Calculated properties

## Ag4SiCS6 (Pm)
DFT (PBEsol) results
heat of formation: -0.06 eV per atom

## HfSeI2 (R3m)
DFT (r2SCAN) results
heat of formation: -0.69 eV per atom